Simulation summary

Crystal; Symmetry; Method; Remark; Result
lithium yttrium protactinium sulfide Li3Y3PaS8; R-3m, no. 166; r2SCAN; -; ΔE_f -2.05 eV atom⁻¹
Nb3CTe3; P2_1/m, no. 11; r2SCAN; -; "imaginary part of the interband dielectric function at 0.5 eV 45; imaginary part of the interband dielectric function at 0.75 eV 42; imaginary part of the interband dielectric function at 1 eV 29; imaginary part of the interband dielectric function at 1.25 eV 23; imaginary part of the interband dielectric function at 1.5 eV 20; imaginary part of the interband dielectric function at 2 eV 16"
ScZr2Zn6 intermetallic; P6/mmm, no. 191; r2SCAN; metallic, and in good metals electrons carry most of the heat; "ratio of bulk modulus to shear modulus 1.50; longitudinal sound velocity 5.43 km s⁻¹; shear-wave speed c_s 3.22 km s⁻¹; v_m 3.57 km s⁻¹; Debye temperature 413 K; minimum lattice thermal conductivity 1.0 W/(m K)"
YMn3Ni2; Cmmm; r2SCAN; -; "modulus of rigidity 54.9 GPa; elastic modulus (E) 139 GPa; Poisson's ratio 0.26; ρ_calc 6.56 g cm⁻³; bulk modulus −V(∂P/∂V) 95.9 GPa; A^U 0.21"